Calculated properties

Compound, Symmetry, Case, Theory, Remark, Result
cubic yttrium(III) oxide, -, Siᵢ, HSE06, a lower state may be missing; a further charge may be stable; this method missed its lab check, max. stable charge state q 4 e; lower end of the stable charge-state range -2 e
alpha-AlF3, R-3c, Fe on Al's site, HSE06, a charge may not be stable; a further charge may be stable; the carriers may be the host's own; this method missed its lab check, max. stable charge state q 2 e
wurtzite indium(III) nitride, -, Ta_In, r2SCAN with HSE06 band edges, a further charge may be stable; this method missed its lab check, max. stable charge state q 2 e; lower end of the stable charge-state range 0.00 e
t-zirconium oxide, -, Ptᵢ, r2SCAN with HSE06 band edges, a further charge may be stable; a lower state may be missing, max. stable charge state q 5 e; lower end of the stable charge-state range 0.00 e
α-Ga2O3, R-3c, As on O's site, r2SCAN with HSE06 band edges, a further charge may be stable; this method missed its lab check, max. stable charge state q 5 e; lower end of the stable charge-state range -1 e
zincblende gallium(III) phosphide, F4̄3m, Moᵢ, r2SCAN with HSE06 band edges, a lower state may be missing, max. stable charge state q 2 e; lower end of the stable charge-state range 0.00 e
YAl3N4, Cm, "Ge on Y's site, an ordered alloy", DD-RSH-CAM, this method missed its lab check, max. stable charge state q 1 e; lower end of the stable charge-state range 0.00 e
monoclinic ordered Ga₀.₁₂₅Al₀.₈₇₅N, Cm, "Bᵢ, chemically ordered alloy", DD-RSH-CAM, a lower state may be missing; this method missed its lab check, max. stable charge state q 3 e